Simulation summary

When a shorted capacitor of wurtzite Al0.67Sc0.33N (0001) between Al(111) electrodes (8 cation planes thick, ordered alloy with zigzag chains of the rarer cation, fcc Al strained to fit the film, abrupt single-domain model, polarized from bottom to top, with one N vacancy in the layer of cation plane 2 from the bottom, one per 55 Å², neutral cell) is calculated with r²SCAN+rVV10 (remark: not checked against measurements; an electrode reconstructed), the distance between the vacant site and its nearest Sc neighbour in the relaxed structure is 2.08 Å and the distance between the vacant site and its nearest Al neighbour in the relaxed structure is 1.90 Å.